We ran r2SCAN on an In atom (bonded to 6 O; 3.05 Å from the defect) at interstitial H (charge -1; as a hydroxyl; nearest metals Ga at 2.4 Å, Ga at 2.5 Å, Ga at 2.5 Å, Ga at 2.8 Å and In at 2.9 Å) in amorphous In-Ga mixed oxide with a molar In-to-Ga ratio of 1:1 (remark: such values missed their lab check, which had only other elements; a learned potential made the glass; it may ionize in a larger cell; metals trap two of the electrons, and in HSE06 such forms are almost never as stable as charge +1; includes a lasting rearrangement of the glass) and found that its C_Q (e²qQ/h) of ¹¹⁵In is -253 MHz and its electric field gradient asymmetry parameter is 0.14.
We ran r2SCAN on an O atom (bonded to 1 In and 2 Ga; 3.11 Å from the defect) at interstitial H (charge -1; as a hydroxyl; nearest metals Ga at 2.5 Å, Ga at 2.6 Å, Zn at 2.6 Å, In at 2.7 Å and Ga at 2.8 Å) in amorphous InGaZnO$_4$ cooled from the melt at 270 K/ps (remark: such values missed their lab check; a learned potential made the glass; it may ionize in a larger cell; metals trap two of the electrons, and in HSE06 such forms are almost never as stable as charge +1; includes a lasting rearrangement of the glass) and found that its C_Q (e²qQ/h) of ¹⁷O is 4.56 MHz and its electric field gradient asymmetry parameter is 0.62.
When the reaction Ru(Me-amd)2(CO)2(g) + SiH3CH3(g) → RuSi(s) + 2 CH3NCCH2(g) + 2 HCN(g) + 2 CO(g) + 4 H2(g) + CH4(g) (Me-amd: N,N'-dimethylacetamidinate) is calculated with ωB97M-V with measured sublimation enthalpies and rev-vdW-DF2's formation energy of the solid (remark: this method missed its lab check), the Δ$_r$H(298 K) is 5.29 eV.
We ran HSE06 on free-standing 1T-HfS$_2$ monolayer with Al at the Hf site (remark: depends on the cell's size; not checked against measurements) and found that its formation energy when neutral (from fcc Al and hcp Hf) is 3.89 eV.